First-principles data

amorphous Si₂N₂O surface terminated with 1.7 NH₂, 3.4 OH and 3.4 NH groups per nm², band of the bend of OH bonded to Si (mixed with the rock of NH2 bonded to Si; the 3rd highest in wavenumber of 3 such; one mode per cell), 1.2 nm² cell
functional: r²SCAN+rVV10
remark: such values missed their lab check in r2SCAN+rVV10; one small patch, and a learned potential made the glass
harmonic frequency: 851 1/cm